Simulation summary

Within revTPSS, Ti₃TaSn₂ [P3̄m1] is found to have a calculated band gap of 0.00 eV.